Calculated properties

1. tetragonal BaSr₃Ti₄O₁₂ in #107, Niᵢ defect: the study of a defect (r2SCAN, against HSE06's band edges, with one trapped carrier's self-interaction removed) defect formation energy at mid-gap under the most favorable growth conditions 0.94 eV, interstitial E_f at EF = Eg/2 (elemental chemical potential) 0.94 eV
2. Fe2Pt in I4/mmm: DFT (r2SCAN) average energy of a set of vacancies 1.58 eV
3. La6Rh3Pt in P21/m: DFT (r2SCAN) net magnetization 0.00 μ_B/atom
4. monoclinic K₃Al₂As₃ in #11: r2SCAN+rVV10 ΔEf -0.72 eV atom⁻¹
5. Mg2AuGa in Fm-3m: DFT (r2SCAN) net magnetization 0.00 μ_B/atom
6. monoclinic Cu₂HgGeTe₃S in #8: r2SCAN+rVV10 theoretical density 6.55 g/cm³, formation energy with respect to competing phases 36 meV per atom, cohesive energy 3.12 eV atom⁻¹
7. AgPS in Pbcn: DFT (r2SCAN) calculated bandgap energy 1.20 eV
8. orthorhombic Ba₄GeSiSe₈ in #26: r2SCAN+rVV10 net magnetization 0.00 μ_B/atom